At the r²SCAN+rVV10 level, Ba$_4$GeTe$_2$ [I$\bar{4}$2d] shows a compression modulus of 29 GPa.
According to DFT-r2SCAN, RaLaY4O8 [Pmn21] has a compression modulus of 126 GPa.
At the r²SCAN+U level, Tl2Ba5Mn5(SO4)12 [P1] shows a compression modulus of 32 GPa.
At the r²SCAN+rVV10 level, Al$_6$Cd$_2$Te$_{11}$ [P1] shows a compression modulus of 32 GPa.
According to DFT-r2SCAN, CaMgMo$_6$S$_8$ [P1] has a compression modulus of 75 GPa.
At the DFT-r2SCAN level, tetragonal MnFeAs [P4/nmm] shows a compression modulus of 97 GPa.
At the DFT-r2SCAN level, BiTe$_{15}$Zr$_8$ [C2/m] shows a compression modulus of 21 GPa.
At the DFT-r2SCAN level, Co$_2$CrPt$_4$ [C2/m] shows a compression modulus of 212 GPa.